Calculated properties

| Formula | Space group | Method | Remark | Energy of formation [eV per atom] |
|---|---|---|---|---|
| V2MoZr3Si3 | Amm2 | rSCAN | doubtful: it includes the strain energy of another functional's geometry | -0.74 |
| Sn4S5 | I4/m | DFT (LDA) | doubtful: it includes the strain energy of another functional's geometry | -0.50 |
| ThBa2S6 | P42/nmc | DFT-r2SCAN | - | -1.95 |
| NiIn2 | Fddd | PET-OMat-S (machine-learned potential) | - | -0.13 |
| GaAlV12N2 | R-3 | DFT-PBEsol | - | -0.42 |
| CaSrGe2N2 | P21/m | DFT-HSE06 | doubtful: it includes the strain energy of another functional's geometry | -0.56 |
| Mn3CrTe8 | R-3m | DFT (LDA) | doubtful: it includes the strain energy of another functional's geometry | -0.01 |
| Cs2MgI4 | I4/mmm | DFT-r2SCAN | - | -1.68 |
| Sc7AlN8 | R-3m | DFT (LDA) | doubtful: it includes the strain energy of another functional's geometry | -2.23 |
| Ni5V | C2/m | DFT-PBEsol | - | -0.18 |
| Pb4SeS3 | Cmmm | DFT-PBEsol | - | -0.55 |
| RhYGe | Pnma | DFT-HSE06 | doubtful: it includes the strain energy of another functional's geometry | -1.17 |
| CdNa2Br4 | Cmmm | DFT-PBEsol | - | -1.39 |
| Ga3Co2Mn | P4/mmm | PET-OMat-S (machine-learned potential) | - | -0.22 |
| VCa6S7O | I4mm | DFT-HSE06 | doubtful: it includes the strain energy of another functional's geometry | -2.13 |
| Ag6SiSO8 | I41/amd | SCAN+rVV10 | doubtful: it includes the strain energy of another functional's geometry | -1.14 |
| Mg2NiCu | Fm-3m | DFT-PBEsol | - | -0.09 |
| PtIrRaO6 | P312 | DFT-r2SCAN | - | -1.28 |
| Hf3WC4 | C2/m | DFT-HSE06 | doubtful: it includes the strain energy of another functional's geometry | -0.78 |
| IrTi2Ge2 | P4/mnc | DFT-PBEsol | - | -0.70 |
| CuCo4Sc5 | P4/mmm | DFT-PBEsol | - | -0.35 |
| MnCuYTe3 | Cmcm | r2SCAN+rVV10 | doubtful: it includes the strain energy of another functional's geometry | -0.83 |
| Al3IrRu2Sc3 | P-62m | N12 | doubtful: it includes the strain energy of another functional's geometry | -0.68 |
| V8N | P42/mnm | DFT-r2SCAN | - | -0.39 |